Compound  Space group  System  Method  Remark  Result  observed
MnTiTe₂  P3̄m1  -  DFT-r2SCAN  -  density 6.15 g/cc; decomposition energy (negative if stable) 52 meV/atom; cohesive energy per atom 3.77 eV per atom; density of states at the Fermi level 0.03 per eV per atom  -
AlSbF8  C2/m  -  DFT-r2SCAN  -  K_0 42 GPa  -
MnMoO(PO₄)  C2/c  -  DFT-r2SCAN  -  ΔE_f -2.13 eV per atom  -
AlPO4-34  R-3  -  r2SCAN+rVV10  -  density 1.48 g/cc; decomposition energy (negative if stable) 51 meV/atom; cohesive energy per atom 5.95 eV per atom  AlPO4 (berlinite, P3121): density = 2.65 g/cm³
CrTi₂Te₂  I4/mmm  -  DFT-r2SCAN  -  magnetic moment 0.00 μB per atom  -
boron oxide (B₂O₃)  Cmc2₁  -  DFT-r2SCAN  -  computed E_g 8.77 eV  B2O3 (amorphous): optical gap = 7.2 eV (UV absorption edge)
Mn₂PdBi₂  Imm2  -  r2SCAN+rVV10  -  magnetic moment 1.69 μB per atom  -
ammonium copper trifluoride (NH₄CuF₃)  Fdd2  -  DFT-HSE06  -  average altermagnetic splitting ⟨ΔE⟩ from HSE06 0.056 eV  -
TiGeMoS₄  P3m1  -  r2SCAN+rVV10  the magnetic order is undecided  maximum magnetic moment on an individual atom 0.41 μB; net magnetization 0.06 T; absolute spin polarisation at the Fermi level 70 %; FM stabilisation energy against the most favourable competing order 0.0 meV per magnetic atom  -
NiO(OH)  Cm  -  r2SCAN+rVV10  the magnetic order is undecided  magnetic moment 0.25 μB per atom  -
C₅H₅N₃S₃  C2/c  (100) surface plane  r2SCAN+rVV10  -  specific surface energy 0.16 J/m2  -
TlOsO4  I41/amd  -  DFT-r2SCAN  -  ΔE_f -0.99 eV per atom  -
Co₂Au₂Se₅  P2₁/m  -  r2SCAN+rVV10  -  density 8.35 g/cc; decomposition energy (negative if stable) 44 meV/atom; cohesive energy per atom 3.67 eV per atom; density of states at the Fermi level 0.33 per eV per atom  -
neodymium disulfide (NdS₂)  P2₁/c  (100) surface plane  r2SCAN+rVV10  4f levels left out  VBM depth below vacuum 5.79 eV  -
CuAuO(SeO3)  P-1  -  r2SCAN+rVV10  -  maximum magnetic moment on an individual atom 0.60 μB; net magnetization 0.00 T; FM stabilisation energy against the most favourable competing order -43.2 meV per magnetic atom  -
ScIr₅SnB₃  Pmc2₁  (010) surface plane  DFT-r2SCAN  -  work function Φ 4.74 eV  -
Li₂CoN  Immm  -  DFT-r2SCAN  -  maximum magnetic moment on an individual atom 1.36 μB; net magnetization 0.00 T; FM stabilisation energy against the most favourable competing order -272 meV per magnetic atom  -
ZnMnO2  I-42d  -  r2SCAN+U  -  density 5.05 g/cc  -
NbMn₃C  P4/nmm  -  DFT-r2SCAN  -  density 6.82 g/cc; decomposition energy (negative if stable) 21 meV/atom; cohesive energy per atom 4.99 eV per atom; density of states at the Fermi level 0.69 per eV per atom  -
MgTi₃C₂N₂  R3̄m  (011̄8) surface plane  DFT-r2SCAN  -  work function Φ 4.01 eV  -
Ag2CdSnSe4  P-42m  -  DFT-r2SCAN  -  ΔE_f -0.41 eV per atom  Ag2CdSnSe4 (orthorhombic, Cmc21): formation enthalpy = -300.8 kJ/mol (298 K, EMF)
CoGa₂O₅  P1̄  -  r2SCAN+U  -  density 5.48 g/cc; decomposition energy (negative if stable) 88 meV/atom  -
CaGaAlSe₄  P4/nbm  -  r2SCAN+rVV10  -  magnetic moment 0.00 μB per atom  -
CuGa₃O₆  Ia3̄  -  DFT-r2SCAN  -  mean atomic volume 9.9 A^3/atom  -
Ba3SrMg4F16  Cm  -  DFT-HSE06  -  computed E_g 9.12 eV  -
fcc magnesium  -  -  DFT-r2SCAN  -  magnetic moment 0.00 μB per atom  -
Cr₄TcMn₅H₁₀  P4/mmm  -  DFT-r2SCAN  -  magnetic moment 0.00 μB per atom  -
Cs6WAs4  P-43m  -  DFT-HSE06  -  computed direct gap E_g^dir 0.46 eV  -
Ti4MoNi3  Cmmm  -  DFT-r2SCAN  -  ΔE_f -0.30 eV per atom  -
LaMo₄Sb₁₂  Im3̄  double counting: fixed, kelvin: 600  PBEsol+DMFT at 600 K with a fixed double counting  -  smaller of the magnetic-ion shares of the valence and conduction band edge states in DMFT, taken as 0 when no gap exists or a wide band sets it 0.00 %  -
V₂MoO₅  P1̄  -  r2SCAN+U  -  density 5.28 g/cc; decomposition energy (negative if stable) 9 meV/atom  -
ScZr3N5  Cm  no spin  DFT-r2SCAN  -  computed E_g 1.37 eV  -